Simulation summary

polar orthorhombic (Pca21) ZrO2 with Ga on 6.25% of the cation sites and compensating vacancies on 1.56% of the O sites, (001) film at +2% biaxial strain, one quasi-random Zr30Ga2O63 cell, lowest unconstrained path found for polarization reversal in 32 formula units
functional: DFT (LDA)
remark: not checked against measurements
barrier height for polarization switching: 42.1 meV per formula unit

C-doped Pca2₁ ZrO₂ with C substituting on 1.56% of the anion sublattice and compensating O vacancies on 1.56% of O sites, polar–spacer layer exchange pathway, uniform ferroelectric switching in a Zr₃₂CO₆₂ supercell at zero stress
functional: HSE06 on r2SCAN+rVV10 geometries
remark: not checked against measurements
barrier height for polarization switching: 30.3 meV per formula unit